Simulation summary

According to r2SCAN on HSE06 geometries, Au_Si-S_Si in diamond cubic Si (charge +1, spin 1, about C3v symmetry, nucleus: Si with 4 Si at 2.34 to 2.36 Å, 3.85 Å from the atom with the most spin, mean of 6 alike) (remark: the ground state is unsure) has a N↑ − N↓ in the atom's Voronoi cell of 0.041 electrons.

At the r2SCAN on HSE06 geometries level, Sn on Hf's site next to interstitial Cu in monoclinic HfO2 (space group P21/c) (charge 0, spin 1/2, about C1 symmetry, nucleus: Cu with 3 O at 1.97 to 2.03 Å, 1 Sn at 2.45 Å and 2 Hf at 2.75 Å, part of the defect, 2.45 Å from the atom with the most spin) (remark: this charge is never the stable one) shows a N↑ − N↓ in the atom's Voronoi cell of 0.102 electrons.

According to ωB97X-D3(BJ), the pre-reaction complex of the gas-phase protolysis RuCl₄ + HCOOH → Ru(HCOO)Cl₃ + HCl (singlet) has a separation of the hydrogen and chlorine atoms between which the reaction forms a bond of 2.23 angstrom and a MBO of the H–Cl bond that forms in the reaction of 0.09.

According to ωB97X-D3(BJ), the transition state of the gas-phase reaction HfCpCl3 + Si(NH2)(OSiH3)3 → Hf(NHSi(OSiH3)3)CpCl2 + HCl (singlet path; second reactant: a molecular model of an amino group on oxide; surface modeled: silicon oxynitride) (remark: another of the model's groups binds in the highest saddle, which may lie too low) has a breaking hafnium–chlorine bond distance of 3.49 angstrom, a bond order (Mayer) of the Hf–Cl bond undergoing cleavage of 0.21, a breaking hydrogen–nitrogen bond distance of 1.72 angstrom, a bond order (Mayer) of the H–N bond undergoing cleavage of 0.09, a bond-forming Hf···N distance of 2.14 angstrom and a Mayer bond index for the forming Hf-N bond of 0.79.

At the RPBE on rescaled r2SCAN geometries level, a self-supporting film (orientation (101̄1), thickness 2.9 nm) of Ti (space group P6₃/mmc) (26 atomic layers, both faces Ti-terminated and cut 0.37 Å above the next layer, 300 K, current along [1-210]) (remark: not checked against measurements; functionals differ widely on its moments) shows a ballistic conductance divided by width (G_b/W) of 20.7 G₀/nm, a G_ballistic/A of 0.548 ×10¹⁵ S/m², a conductance per unit cross section relative to bulk in the ballistic limit of 0.884, a conductivity normalised by its bulk value at the same constant τ of 0.745 and a ratio of majority-spin to total ballistic conductance of 49 %.

According to r2SCAN meta-GGA, an O atom (bonded to 2 Ga; 3.45 Å from the defect) at an O vacancy with one H 3.9 Å away (charge -1; as H on metal; the missing O was bonded to 1 In, 2 Ga and 1 Zn; the metals nearest to the vacant site are Zn at 1.5 Å, Ga at 1.8 Å, Ga at 2.1 Å, Zn at 2.6 Å and In at 3.6 Å) in amorphous In-Ga-Zn-O (In:Ga:Zn = 2:3:1) (remark: such values missed their lab check; a learned potential made the glass; metals trap two of the electrons, and in HSE06 such forms are almost never as stable as charge +1) has a C_Q (e²qQ/h) of ¹⁷O of -5.12 MHz and an EFG asymmetry parameter η of 0.87.

According to r2SCAN meta-GGA, an O atom (of a hydroxyl; neighbours In at 2.22 Å (which has 6 O), In at 2.23 Å (6 O); H at 0.968 Å; 0.97 Å from the defect) at interstitial H (charge -1; as a hydroxyl; nearest metals In at 2.5 Å, In at 2.6 Å, In at 2.8 Å, In at 2.9 Å and In at 3.3 Å) in a-InZnO (In:Zn = 1:2) (remark: not checked against measurements; a learned potential made the glass; metals trap two of the electrons, and in HSE06 such forms are almost never as stable as charge +1; includes a lasting rearrangement of the glass; without the cell's charged background, about 0.2 eV higher per unit of positive charge; with the core hole its sign may differ) has an initial-state chemical shift of the O 1s binding energy from its mean in the defect-free film of 0.72 eV and an initial-state contribution to the O 1s binding energy shift, referenced to the same atom with no defect present of 0.87 eV.

According to r2SCAN+rVV10, a wurtzite Al₀.₆₇Sc₀.₃₃N (0001) film on a W(110) bottom contact and under an Al(111) top contact, electrodes shorted (8 cation planes thick, ordered alloy with zigzag chains of the rarer cation, bcc W and fcc Al strained to fit the film, abrupt single-domain model, polarized toward the top interface) (remark: not checked against measurements) has a through-thickness electric field in the film (positive along P, negative against it) of 1.2 MV/cm.